Computed values

Within PBEsol, tetragonal Ti8Ta4Co3Ni (I4/mmm, #139) is found to have a D(E) averaged from about 0.4 eV below to about 0.4 eV above E_F of 0.977 states/eV per atom and a formation energy referenced to the P4/mmm phases of Ti2TaNi and Ti2TaCo of -1.867 meV/atom. cubic Rb3CrH6 (Fm-3m, #225) was studied in PBEsol+DMFT, where its largest persistent d-electron local moment in the paramagnet equals 3.292 μB and its largest instantaneous d-electron local moment equals 3.469 μB. Within HSE06, the (11-20) surface of Al5P2As2Sb (R3m) (6.0 Å film) is found to have a calculated band gap of 0.66 eV. Within r2SCAN+rVV10, Ag on the Zn site in hexagonal SrZn2 (P6/mmm, #191) (1/24 substitution) is found to have a D(E) averaged from about 0.4 eV below to about 0.4 eV above E_F of 0.655 states/eV per atom. Be on the Mn site in orthorhombic MnB (manganese monoboride) (Cmcm, #63) (1/12 substitution) was studied in r²SCAN, where its cell parameter a equals 2.977 Å, its b equals 7.580 Å, its c-axis length equals 2.933 Å, its ⟨d_NN⟩ (dopant site, 7-fold coordination) equals 2.195 Å and its volume change per atom equals -0.823 %. Within r²SCAN, Ba substituting for Rb (site 3 of 3) in Rb3KZn2Ge2 (Pm) (1 in 12) is found to have a cell parameter a of 6.771 Å, a b of 6.158 Å, a c-axis length of 6.688 Å, a ⟨d_NN⟩ (dopant site, 15-fold coordination) of 3.913 Å and a volume change per atom of -0.926 %. The (11-20) facet of hexagonal Ru3Ir (P-6m2, #187) (film 8.1 angstroms in thickness) was studied in r2SCAN+SOC, where its work function Φ equals 4.54 eV. cubic MgFeIr2 (Fm-3m, #225) was studied in HSE06 (remark: doubtful: it includes the strain energy of another functional's geometry), where its heat of formation equals -0.42 eV atom⁻¹. Within HISS, a neutral Zn-on-Ga antisite in tetragonal Zn3GaO4 (I-42m, #121) (32 atoms per supercell) is found to have a D(E) averaged from about 0.4 eV below to about 0.4 eV above E_F of 0.077 states/eV per atom. Within r²SCAN, P on the Te site in chalcopyrite silver aluminium telluride (1/16 substitution) is found to have a cell parameter a of 6.337 Å, a c-axis length of 11.96 Å, a ⟨d_NN⟩ (dopant site, 4-fold coordination) of 2.385 Å and a volume change per atom of -2.343 %. Within PBEsol, a slab model of the (001) surface of LaRuSn (~10 Å thick, indexed on the ordered crystal's axes) is found to have a work function Φ of 2.89 eV. The (0 1 0) facet of monoclinic Sr4Ca3Zn2 (C2/m, #12) (film 8.5 angstroms in thickness) was studied in HSEsol (remark: doubtful: it includes the strain energy of another functional's geometry), where its γ_surf equals 0.48 J m⁻². Within r2SCAN+SOC, the (010) surface of Pt2B (Pnnm) (13.9 Å film) is found to have a work function Φ of 5.05 eV. Within HSE06, a neutral Ti-on-Nb antisite in HfNbTi3C5 (R3m) (40-atom cell) is found to have a D(E) averaged from about 0.4 eV below to about 0.4 eV above E_F of 0.144 states/eV per atom. A neutral Co-on-Cu antisite in tetragonal CoNi2Cu (P4/mmm, #123) (relative to the pure elements, supercell of 32 atoms) was studied in MACE-MPA-0 (machine-learned potential), where its formation enthalpy equals 0.33 eV. Within r²SCAN, In on the Rh site in tetragonal Ti2Rh (I4/mmm, #139) (x_In = 11.1%) is found to have a cell parameter a of 3.072 Å, a c-axis length of 9.887 Å, a ⟨d_NN⟩ (dopant site, 8-fold coordination) of 2.759 Å and a volume change per atom of 2.275 %. Within r²SCAN, Co on the Pd site (next to 3 Ag, 6 Pd and 5 Sc) in rhombohedral Sc3Pd4Ag (R-3m, #166) (1/16 substitution) is found to have a substitution energy of 1.79 eV. The (0001) surface of Mg3YZn3 (P63/m) (11.4 Å film) was studied in LDA (remark: doubtful: it includes the strain energy of another functional's geometry), where its γ_surf equals 1.12 J m⁻². Within SevenNet-0 (machine-learned potential), Se on the O site in inverse perovskite rubidium auride oxide (1/7 substitution) is found to have a substitution energy of 0.79 eV. Within HSE06, a neutral Si-on-Ga antisite in BaCaGa2Si2 (P63/mmc) (36-atom cell, from the pure elements) (remark: doubtful: it includes the strain energy of another functional's geometry) is found to have a formation enthalpy of 0.37 eV. Fe on the Si site in orthorhombic silicon disulfide (1/16 substitution) was studied in HSE06 (remark: doubtful), where its calculated widest gap in the density of states around E_F equals 1.403 eV. cubic Zr3NbO (Pm-3m, #221) was studied in r²SCAN, where its cell parameter a equals 4.487 Å. β-strontium orthosilicate was studied in HSE06 (remark: doubtful: it includes the strain energy of another functional's geometry), where its heat of formation equals -3.16 eV atom⁻¹. As measured, it has a formation enthalpy of -3.448 eV/atom (monoclinic). Within SevenNet-0 (machine-learned potential), N on the O site (next to 2 Bi and 1 In) in monoclinic InBiO4 (P2/c, #13) (1/16 substitution) is found to have a substitution energy of 4.12 eV. Within PBEsol, Fe on the Cu site in cubic MgCu4In (F-43m, #216) (1/16 substitution) is found to have a substitution energy of 0.89 eV. Within HISS, Te substituting for Si in Ba3SiO5 (I4/mcm) (1 in 4) is found to have a calculated widest gap in the density of states around E_F of 4.236 eV and a calculated electronic gap between occupied and empty levels of 4.236 eV. Within HSE06, Ir on the Co site (next to 4 Al and 4 Co) in cubic Co3Al (Fm-3m, #225) (1/24 substitution) is found to have a D(E) averaged from about 0.4 eV below to about 0.4 eV above E_F of 0.400 states/eV per atom, a degree of spin polarisation around E_F of -44.56 %, a net spin magnetization integrated over the cell of 41.7 μB and a maximum local spin moment of 2.330 μB. Within PBEsol, Hf on the Nb site (next to 1 C and 4 N) in trigonal AlNbCN (P3m1, #156) (1/12 substitution) is found to have a D(E) averaged from about 0.4 eV below to about 0.4 eV above E_F of 0.184 states/eV per atom. A sheet of W2O3I4 (C2/m) (1 layer) was studied in r2SCAN+rVV10, where its cleaving energy equals 0.26 J m⁻². The (10-10) facet of hexagonal Sc2HfB6 (P6/mmm, #191) (film 9.4 angstroms in thickness) was studied in PBEsol, where its γ_surf equals 3.35 J m⁻². Zn substituting for Pd (next to 2 Fe, 4 Pd and 6 Pt) in Fe2Pt5Pd5 (C2/m) (1 in 15) was studied in r²SCAN, where its D(E) averaged from about 0.4 eV below to about 0.4 eV above E_F equals 0.741 states/eV per atom, its degree of spin polarisation around E_F equals -18.07 %, its net spin magnetization integrated over the cell equals 29.82 μB and its maximum local spin moment equals 3.564 μB. Within GAM, a (100) film of Ca2Ir2In (about 10 Å thick (on the ordered crystal's own axes), with Sr for the outermost Ca) is found to have a work function Φ of 2.65 eV.